Task: estimate the r2SCAN+rVV10 result for ZrO<sub>2</sub>, polar orthorhombic phase (Pca21) ((011) film, biaxial in-plane strain of -3%).
Answer: effective coordination number of Zr 6.8, mean bond length at Zr sites 2.127 angstrom, effective coordination number of O 3.4 and mean bond length at O sites 2.126 angstrom

Q: What does r2SCAN+rVV10 give for ZrO<sub>2</sub>, polar orthorhombic Pca21 structure, O sublattice 3.12% vacant with no charge compensation ((001)-oriented film, +2% biaxial strain, Zr<sub>32</sub>O<sub>62</sub> supercell)?
A: The effective coordination number of Zr is 6.4, the mean bond length at Zr sites is 2.156 angstrom, the effective coordination number of O is 3.4 and the mean bond length at O sites is 2.156 angstrom.

Task: estimate the r2SCAN+rVV10 result for perovskite-phase SrZrO<sub>3</sub> (epitaxial (001) film, -2% in-plane biaxial strain, P21/m symmetry) (remark: not checked against measurements).
Answer: effective coordination number of Zr 6, greatest distance of any Zr atom from its ideal site 0.00 angstrom and greatest distance of any O atom from its ideal site 0.50 angstrom

Q: What does r2SCAN+rVV10 give for antipolar orthorhombic (Pbca) HfO2 with Zr on 50% of the cation sites, with the dopants filling adjacent cation planes in turn, normal to the polar phase's c axis (unstrained Hf<sub>16</sub>Zr<sub>16</sub>O<sub>64</sub> supercell)?
A: The effective coordination number of Zr is 6.8, the mean bond length at Zr sites is 2.147 angstrom, the effective coordination number of Hf is 6.9, the mean bond length at Hf sites is 2.136 angstrom, the effective coordination number of O is 3.5 and the mean bond length at O sites is 2.140 angstrom.

Task: estimate the r2SCAN+rVV10 result for perovskite BaZrO3 ((110) film at -2% biaxial strain, space group Imma) (remark: not checked against measurements).
Answer: effective coordination number of Zr 6, greatest distance of any Zr atom from its ideal site 0.00 angstrom and greatest distance of any O atom from its ideal site 0.21 angstrom

Task: estimate the r2SCAN+rVV10 result for monoclinic (P21/c) HfO2 with Zr on 75% of the cation sites, with the dopants filling adjacent cation planes in turn, normal to the polar phase's b axis (stress-free, Zr24Hf8O64 cell).
Answer: effective coordination number of Zr 6.7, mean bond length at Zr sites 2.141 angstrom, effective coordination number of Hf 6.7, mean bond length at Hf sites 2.130 angstrom, effective coordination number of O 3.4 and mean bond length at O sites 2.139 angstrom

Q: What does r2SCAN+rVV10 give for tetragonal (P42/nmc) HfO<sub>2</sub> doped with 75 at.% Zr (cation basis) (zero pressure, one Zr<sub>24</sub>Hf<sub>8</sub>O<sub>64</sub> SQS)?
A: The effective coordination number of Zr is 6.7, the mean bond length at Zr sites is 2.155 angstrom, the effective coordination number of Hf is 6.6, the mean bond length at Hf sites is 2.143 angstrom, the effective coordination number of O is 3.3 and the mean bond length at O sites is 2.152 angstrom.

Task: estimate the r2SCAN+rVV10 result for tetragonal (P42/nmc) ZrO2 with uncompensated vacancies on 1.56% of the O sites (clamped to the polar phase's (111) plane at +2% biaxial strain, in its own lowest orientation, Zr32O63 cell).
Answer: effective coordination number of Zr 6.2, mean bond length at Zr sites 2.148 angstrom, effective coordination number of O 3.2 and mean bond length at O sites 2.148 angstrom

Q: What does r2SCAN+rVV10 give for tetragonal (P42/nmc) ZrO2 with N on 3.12% of the anion sites and compensating vacancies on 1.56% of the O sites (clamped to the polar phase's (001) plane at 0% biaxial strain, in its own lowest orientation, Zr32O61N2 cell)?
A: The effective coordination number of Zr is 6.4, the mean bond length at Zr sites is 2.151 angstrom, the effective coordination number of O is 3.3, the mean bond length at O sites is 2.150 angstrom, the effective coordination number of N is 3.8 and the mean bond length at N sites is 2.166 angstrom.